Simulation summary

formula & case & functional & remark & result \\
\hline
ZnS in the cubic F-43m structure with 3.12% of the Zn atoms replaced by Al (8.0×10²⁰ cm⁻³) & periodic dopants in charge state q = 0, undoped lattice parameters from r2SCAN, w/o SOC & TASK on r2SCAN geometries & the same calculation in HSE06 missed its lab check & calculated bandgap shift of the undoped host with the same number of added electrons and a uniform compensating background -0.052 eV \\
GaSb:Cd (F-43m, N_Cd = 5.5×10²⁰ cm⁻³, 3.12% of Ga sites) & ordered doping with neutral centers, lattice parameters constrained to undoped r2SCAN+rVV10 values, excluding spin-orbit coupling & r2SCAN & the same calculation in HSE06 missed its lab check & calculated bandgap shift of the undoped host with the same number of holes and a uniform compensating background 0.001 eV; absorption-edge upshift ΔE (undoped host + jellium, same hole concentration p) 0.487 eV; hole effective mass from the plasma frequency (undoped host in jellium, same p) 0.321 m₀; bare plasma frequency ωp of the pristine host at equal hole density in a uniform neutralising background 1.54 eV \\